First-principles data

crystal, symmetry, method, remark, result
Cs2CaPbBr6, Fm-3m, HSE06 hybrid DFT, -, E_form -1.82 eV/atom
Cs₂SnGeI₆, R3m, DFT (PBEsol), -, lattice parameter a 8.461 Å; unit cell dimension c 41.57 Å; theoretical density 4.712 g/cc; mean distance to the closest neighbouring atom 3.201 Å; distance from tin to the closest atom in its first coordination shell 3.037 Å; maximum distance from Sn to its first-shell neighbors 3.078 Å
Ba2Co3P3, Immm, r2SCAN meta-GGA, -, E_form -0.64 eV/atom
CoPtZrSi₂, F222, r2SCAN meta-GGA, -, DOS near E_F (about ±0.4 eV) 0.554 states/eV per atom
IrTl₂SbO₈, Cmmm, r2SCAN meta-GGA, -, E_form -1.00 eV/atom
Ir₅Ni₃, I4̄m2, r2SCAN meta-GGA, -, atomic volume 13.0 A^3/atom
C₂H₄Sb₄, Cc, r2SCAN+D3(BJ), -, atomic volume 20.0 A^3/atom
Ba₃P₂O₂Te₆, P3̄m1, TPSSh, -, calculated E_gap 0.39 eV
Ruddlesden–Popper Sr₃V₂O₇, I4/mmm, HSE06 hybrid DFT, -, total magnetic moment per atom 0.17 μB/atom
UNi₂Al₃, P6/mmm, HSE06 hybrid DFT, not the ground state, DOS near E_F (about ±0.2 eV) 0.425 states/eV per atom; spin polarization near the Fermi level 9.90 %; highest spin moment of any atom 2.356 μ_B
HfZrSnO₆, I4mm, DFT (PBEsol), -, E_form -2.88 eV/atom
LuCo₃CuC, P6/mmm, r2SCAN meta-GGA, -, atomic volume 11.7 A^3/atom